First-principles data

Compound  Theory  Ideal work of separation (W_sep) [J/m^2]  Shortest distance across the interface [Å]  Interface dipole potential [eV]
InGaAs2(001) (P-4m2) [zincblende (100)] covered by BiOF(001) (P4/nmm)  r²SCAN+rVV10  0.431  2.07  -0.847